Computed values

Task: estimate the r²SCAN result for Sc2AlN3 (I4/mmm) (remark: doubtful: two programs disagree under PBEsol).
Answer: minimum optical phonon frequency ω_min at the Γ point (imaginary modes negative) -28.37 cm^-1

Q: What does PET-OMat-S (machine-learned potential) give for NiRhSr (Imma, orthorhombic) (remark: without LO-TO splitting)?
A: The highest phonon wavenumber at q = 0 (without LO–TO splitting) is 192 cm^-1.

Q: What does MGGAC give for B1 CaO (-2% equibiaxial strain in (110))?
A: The computed lowest direct band-gap energy E_dir is 4.755 eV.
In the lab, unstrained CaO (NaCl structure, Fm-3m) shows a smallest direct gap of 6.88 eV (2 K, at X).

Task: estimate the r²SCAN result for GaLaSe2 (Pmn21, orthorhombic).
Answer: minimum optical phonon frequency ω_min at the Γ point (imaginary modes negative) 46.39 cm^-1

Task: estimate the GGA-PBEsol result for Al4CoCuTa4 (Amm2, orthorhombic).
Answer: magnetic moment 0.03 Bohr magnetons per atom

Q: What does PET-OMat-S (machine-learned potential) give for Cs4SeTe (R-3m, rhombohedral)?
A: The K0 is 11 GPa.

Task: estimate the HSE result for AlCa2Si (Cmcm, orthorhombic).
Answer: computed bandgap energy 0.00 eV

Q: What does MACE-MPA-0 (machine-learned potential) give for Pb2SSe3Sn2 (Pmm2, orthorhombic)?
A: The minimum optical phonon frequency ω_min at the Γ point (imaginary modes negative) is -106.2 cm^-1.

Task: estimate the PET-OMat-S (machine-learned potential) result for L12 ZrAl3 (Pm-3m) (on the lattice of ZrPt3) (remark: without LO-TO splitting).
Answer: highest phonon wavenumber at q = 0 (without LO–TO splitting) 338 cm^-1

Q: What does GGA-PBEsol give for BiGeO5Sb (Cm, monoclinic) (uniaxially strained by +2.4% along [001])?
A: The elastic strain energy is 2.618 meV per atom and the uniaxial stress σ (positive in tension) is 2.405 GPa.

Task: estimate the MS2 result for AlAs (P42/mnm, tetragonal).
Answer: computed lowest direct band-gap energy E_dir 1.988 eV
In experiments on AlAs (F-43m), the smallest direct gap is 3.1 eV (0 K, at zone centre).

Q: What does HSE give for InO3Y (P63/mmc, hexagonal)?
A: The density is 5.942 g/cm3, the mean distance to the closest neighbouring atom is 2.144 angstrom, the lattice parameter a is 3.628 angstrom, the c is 12.35 angstrom and the mean distance between the yttrium site and the 6 closest atoms is 2.311 angstrom.

Q: What does MACE-MPA-0 (machine-learned potential) give for Lu3Ni2Rh (P4/mmm, tetragonal)?
A: The cell volume per atom is 18.4 Å³/atom.

Task: estimate the PET-OMat-S (machine-learned potential) result for Pd5ZnAs (P4/mmm) (on the lattice of Pd5ZnP).
Answer: minimum optical phonon frequency ω_min at the Γ point (imaginary modes negative) 89.18 cm^-1

Task: estimate the GGA-PBEsol result for In2Ga4Sb5P (Cm).
Answer: cell volume per atom 28.8 Å³/atom

Q: What does r²SCAN give for HfZrMg10 (C2/m) (remark: doubtful: the k-mesh, or the interpolation on it, may be too coarse)?
A: The lattice parameter a is 9.047 angstrom, the length of lattice vector b is 9.197 angstrom, the c is 6.748 angstrom and the conventional unit cell angle β is 109.5 °.

Task: estimate the HSE result for Pd5Ti3 (P4/mmm, tetragonal) (+0.8% equibiaxial strain in (110)).
Answer: computed bandgap energy 0.00 eV

Task: estimate the GGA-PBEsol result for As2CuGe (I-42d, tetragonal).
Answer: density 5.643 g/cm3, mean distance to the closest neighbouring atom 2.361 angstrom, lattice parameter a 5.554 angstrom, c 10.91 angstrom and mean distance between the copper site and the 4 closest atoms 2.330 angstrom

Task: estimate the PET-OMAD-S (machine-learned potential) result for Ag2NbRh (P4/mmm, tetragonal) (in the unit cell of NbRhCo2).
Answer: K0 522 GPa

Task: estimate the GGA-PBEsol result for Sn3Si2Ge4C3 (Cm).
Answer: K0 94 GPa

Task: estimate the PET-OMat-S+D3(BJ) (machine-learned potential) result for Br4Cs2I2Sn (I4/mmm, tetragonal).
Answer: K0 12 GPa

Task: estimate the r²SCAN result for AlAs2Ga4Sb3 (Imm2, orthorhombic).
Answer: computed lowest direct band-gap energy E_dir 0.484 eV

Task: estimate the RPA@r2SCAN result for zeta-C3V4.
Answer: formation energy per atom -0.52 eV atom⁻¹

Q: What does GGA-PBEsol give for In3Sb2 (P-3m1)?
A: The minimum optical phonon frequency ω_min at the Γ point (imaginary modes negative) is 53.08 cm^-1.

Q: What does GGA-PBEsol give for chalcopyrite CuInTe2 (uniaxially strained by -1% along [100])?
A: The elastic strain energy is 0.328 meV per atom and the uniaxial stress σ (positive in tension) is -0.347 GPa.

Task: estimate the r²SCAN result for Cd3HgTe4 (R3m, rhombohedral) (uniaxially strained by +1.5% along [1-100]).
Answer: elastic strain energy 0.980 meV per atom and uniaxial stress σ (positive in tension) 0.601 GPa

Task: estimate the GGA-PBEsol result for GaIr2Sc (Fm-3m, cubic) (-2% equibiaxial strain in (110)).
Answer: minimum optical phonon frequency ω_min at the Γ point (imaginary modes negative) 155.3 cm^-1

Task: estimate the GGA-PBEsol result for MgSe2 (C2/m, monoclinic).
Answer: density 4.171 g/cm3, mean distance to the closest neighbouring atom 2.509 angstrom, lattice parameter a 6.747 angstrom, length of lattice vector b 4.419 angstrom, c 5.343 angstrom and conventional unit cell angle β 114.4 °

Task: estimate the WC result for In5LaRu (P4/mmm, tetragonal).
Answer: formation energy per atom -0.36 eV atom⁻¹

Task: estimate the HSE result for Ag2PbS3 (Cmc21, orthorhombic) (remark: doubtful: the gap is so narrow that the bands may be crossed or inverted).
Answer: computed lowest direct band-gap energy E_dir 0.110 eV

Task: estimate the HSE result for Co2Ru3W (P-6m2, hexagonal) (remark: doubtful).
Answer: formation energy per atom 0.13 eV atom⁻¹

Task: estimate the HSE result for As2Ga2In5P5 (R3m, rhombohedral) (at a pressure of 2 GPa).
Answer: computed lowest direct band-gap energy E_dir 1.030 eV